According to r2SCAN with HSE06's shift, a-Si$_{0.94}$B$_{0.06}$O$_{1.97}$ (remark: a learned potential made the glass) has a calculated Tauc gap of 8.22 eV and a refractive index at 633 nm of 1.462. According to r²SCAN, a-B$_{0.58}$Na$_{0.18}$Si$_{0.18}$Zn$_{0.06}$O$_{1.38}$ (remark: a learned potential made the glass) has a static dielectric constant of 5.16. At the r²SCAN level, amorphous Hf51Ga27Zr15Ta7 oxide (remark: a learned potential made the glass) shows a static dielectric constant of 16.6. At the HSE level, a-Si$_{0.495}$Al$_{0.405}$Y$_{0.1}$O$_{1.748}$ (remark: a learned potential made the glass) shows a calculated gap with tail states of 5.75 eV. According to r²SCAN, amorphous Co72B12Fe8Nb8 (remark: a learned potential made the glass) has a density of 8.477 g/cm³, a mean coordination of 12.3, a mean bond length of 2.495 Å and a formation energy of 0.0413 eV/atom. According to r2SCAN+rVV10, a-As$_7$S$_{39}$Te$_{54}$ (remark: a learned potential made the glass) has a density of 4.591 g/cm³, a Young's modulus of 16.6 GPa, a mean coordination of 2.26, a mean bond length of 2.556 Å and a formation energy of 0.104 eV/atom. At the r²SCAN level, a-Si$_{0.54}$Y$_{0.4}$B$_{0.06}$O$_{1.77}$ (remark: a learned potential made the glass) shows a static dielectric constant of 9.66. According to r²SCAN, a-Al$_{0.63}$Sr$_{0.21}$K$_{0.16}$O$_{1.235}$ (remark: a learned potential made the glass) has a static dielectric constant of 8.57. According to r²SCAN, amorphous Ge62Ta38 oxide (remark: a learned potential made the glass) has a static dielectric constant of 10.7. According to r2SCAN+rVV10, a-Ta$_{0.5}$Pb$_{0.35}$Ti$_{0.15}$O$_{1.9}$ (remark: a learned potential made the glass) has a density of 7.470 g/cm³, a Young's modulus of 58.8 GPa, a mean coordination of the cations of 5.66, a mean bond length of 2.169 Å and a formation energy of -2.67 eV/atom. At the r2SCAN+rVV10 level, a-Si$_{0.67}$Ca$_{0.19}$Ba$_{0.14}$O$_x$N$_y$ (N/(N+O) = 0.58) (remark: a learned potential made the glass) shows a density of 3.395 g/cm³, a Young's modulus of 109 GPa, a mean coordination of the cations of 4.84, a mean bond length of 2.127 Å and a formation energy of -2.01 eV/atom. According to HSE, a-Al$_{0.35}$La$_{0.35}$Ta$_{0.3}$O$_{1.8}$ (remark: a learned potential made the glass) has a calculated gap with tail states of 5.25 eV. According to r²SCAN, amorphous Hf62Al38 oxynitride with 22% N (remark: a learned potential made the glass) has a static dielectric constant of 16.2. At the r²SCAN level, amorphous Si43Y36Mg21 oxide (remark: a learned potential made the glass) shows a formation energy of -3.271 eV/atom. At the r²SCAN level, amorphous Ge35Te39Se26 (remark: a learned potential made the glass) shows a static dielectric constant of 15.5. At the r2SCAN+rVV10 level, a-Ge$_{20}$S$_{38}$Si$_{12}$Te$_{30}$ (remark: a learned potential made the glass) shows a density of 3.765 g/cm³, a Young's modulus of 19.1 GPa, a mean coordination of 2.64, a mean bond length of 2.380 Å and a formation energy of -0.265 eV/atom. According to r²SCAN, amorphous Ta94Pb6 oxide (remark: a learned potential made the glass) has a static dielectric constant of 18.3. According to r2SCAN+rVV10, amorphous Si53Al19Y18Zr10 oxynitride with 18% N (remark: a learned potential made the glass) has a density of 3.384 g/cm³, a Young's modulus of 104 GPa, a mean coordination of the cations of 4.71, a mean bond length of 1.912 Å and a formation energy of -2.85 eV/atom. According to r²SCAN, amorphous P5S60Se35 (remark: a learned potential made the glass) has a static dielectric constant of 5.74. According to a learned potential, a-As$_{40}$Ga$_{10}$Se$_{45}$Te$_5$ has a density of 4.519 g/cm³, a number density of 34.51 atoms/nm³ and a mean coordination of 2.679. According to r2SCAN+rVV10, a-Si$_{0.54}$La$_{0.4}$B$_{0.06}$O$_x$N$_y$ (N/(N+O) = 0.35) (remark: a learned potential made the glass) has a density of 4.470 g/cm³, a Young's modulus of 91.8 GPa, a mean coordination of the cations of 5.15, a mean bond length of 2.149 Å and a formation energy of -2.61 eV/atom. At the r2SCAN+rVV10 level, a-Si$_{0.79}$Al$_{0.21}$O$_x$N$_y$ (N/(N+O) = 0.6) (remark: a learned potential made the glass) shows a density of 2.924 g/cm³, a Young's modulus of 190 GPa, a mean coordination of the cations of 4.05, a mean bond length of 1.736 Å and a formation energy of -1.79 eV/atom. According to r²SCAN, a-H-N-Si (30 at.% N and 30 at.% Si, balance H, 2.188 g/cm3) (remark: a learned potential made the glass) has a static dielectric constant of 6.02. At the r2SCAN+rVV10 level, a-B$_{0.48}$H$_{0.46}$N$_{0.06}$ (1.757 g/cm3) (remark: a learned potential made the glass) shows a Young's modulus of 121 GPa, a mean coordination of 5.83, a mean bond length of 1.753 Å, a formation energy of -0.111 eV/atom and a pressure of 11 GPa. At the r²SCAN level, a-Ge$_{16}$Sb$_9$Se$_{50}$Te$_{25}$ (remark: a learned potential made the glass) shows a static dielectric constant of 13.5. At the r²SCAN level, a-As$_{22}$Ge$_{29}$Te$_{49}$ (remark: a learned potential made the glass) shows a static dielectric constant of 23.2. At the r2SCAN+rVV10 level, a-Si$_{0.86}$Al$_{0.14}$O$_x$N$_y$ (N/(N+O) = 0.86) (remark: a learned potential made the glass) shows a density of 3.008 g/cm³, a Young's modulus of 242 GPa, a mean coordination of the cations of 4.03, a mean bond length of 1.749 Å and a formation energy of -1.34 eV/atom. According to r2SCAN with HSE06's shift, a-Hf$_{0.57}$Ti$_{0.23}$La$_{0.2}$O$_{1.9}$ (remark: a learned potential made the glass) has a calculated Tauc gap of 4.51 eV and a refractive index at 633 nm of 2.146. According to r2SCAN+rVV10, a-Si$_{0.5}$Ca$_{0.42}$Al$_{0.08}$O$_x$N$_y$ (N/(N+O) = 0.4) (remark: a learned potential made the glass) has a density of 2.920 g/cm³, a Young's modulus of 105 GPa, a mean coordination of the cations of 4.86, a mean bond length of 2.081 Å and a formation energy of -2.41 eV/atom. At the r²SCAN level, amorphous Zn55Si28W17 oxide (remark: a learned potential made the glass) shows a static dielectric constant of 10.1. According to r2SCAN+rVV10, a-B$_5$C$_{95}$ (3.262 g/cm3) (remark: a learned potential made the glass) has a Young's modulus of 852 GPa, a mean coordination of 3.92, a mean bond length of 1.550 Å, a formation energy of 0.541 eV/atom and a pressure of 5.9 GPa. At the r²SCAN level, B$_{20}$Co$_{37}$Fe$_{31}$Ta$_{12}$ amorphous alloy (remark: a learned potential made the glass) shows a density of 9.626 g/cm³, a mean coordination of 12.1, a mean bond length of 2.496 Å and a formation energy of -0.0231 eV/atom.